First-principles data

crystal  symmetry  theory  computed E_gap [eV]
In4NP2Sb  Pmm2  v2-sregTM  0.00